Simulation summary

compound, system, theory, remark, oxygen–silicon bond length [Å], distance from surface O to the bonded Al atom of the adsorbate [Å]
(101) surface of α-cristobalite SiO2 with a single-silanol density of 4.9 nm⁻², "surface O atom (bonded to Si, and to Al of the adsorbate; 0.3 Å below the adsorbate-free surface's top heavy atom) beside the adsorbed product of the step O-AlMeCl* + O3 → O-AlCl(CH2-OOOH)* (earlier: AlMe2Cl monomer binds at O-H and loses Me as CH4), adsorbed at a surface density of 0.61 × 10¹⁴ per cm²", r2SCAN+rVV10, the product may have lower forms, 1.60, 1.73